Computed values

| Compound | Space group | System | Functional | Result |
|---|---|---|---|---|
| MoO2 | P42nm | on the lattice of MnO2 | PBEsol+U | density of states within about 0.4 eV of the Fermi level 0.583 states/eV per atom |
| orthorhombic Ge₃SiTi₂ | C222₁ | - | DFT (PBEsol) | density of states within about 0.4 eV of the Fermi level 0.354 states/eV per atom; energy relative to the C2 order -5.131 meV/atom |